Computed values

crystal & symmetry & system & functional & remark & substitution energy [eV] \\
\hline
In$_{4}$GaAlSb$_{6}$ & No. 5 & Cd$_{\mathrm{In}}$ center (site 2 of 4), 1 in 12 & r2SCAN+rVV10+SOC & doubtful: it includes the strain energy of another functional's geometry & 0.06 \\
PdCo2NiGe2 & P3m1 & Mn substituting for Ni, 1 in 6 & MACE-MPA-0 (machine-learned potential) & - & 0.14 \\
Cu2AsO4 & I41/amd & Sn substituting for As, 1 in 4 & r2SCAN+D3(BJ) & doubtful: it includes the strain energy of another functional's geometry & -0.86 \\
La$_{2}$Au$_{3}$Cu & No. 25 & Cd$_{\mathrm{Au}}$ center (next to 3 Au), 1 in 12 & PBEsol & - & 0.62 \\
MgIr$_{2}$Sn$_{2}$ & No. 13 & Sb$_{\mathrm{Sn}}$ center (4-fold site), 1 in 12 & HSE06 & doubtful: it includes the strain energy of another functional's geometry & 0.08 \\
WAl5 & P6322 & Lu substituting for W, 1 in 8 & PBEsol & doubtful & 0.77 \\
rock-salt SnSe & Fm-3m & N substituting for Se, 1 in 16 & HSE06 & doubtful: it includes the strain energy of another functional's geometry & 2.43 \\
Bi$_{4}$As$_{2}$S$_{3}$ & No. 164 & Te$_{\mathrm{S}}$ center (3-fold site), 1 in 12 & r2SCAN+D3(BJ) & - & 0.31 \\